Simulation summary

perovskite (BaZrO$_{3}$)_8 cell with La occupying 1 and Li occupying 1 of the Ba positions, min-energy config. found, stress = 0, SG Pm, axes a$_{pc}$ ≤ b$_{pc}$ ≤ c$_{pc}$; PBEsol (remark: not checked against measurements; the cell is polar, so this may be a frozen ferroelectric's response; includes local shifts around the defects); ionic polarisation using formal charges: 7.8 μC cm⁻²